Within r²SCAN, As₃LaRh₆Si (P6̄m2, #187) is found to have a CIELAB lightness L* of 78, an a* value of -2, a b* of 0.00 and a C* value in CIELAB color space of 2.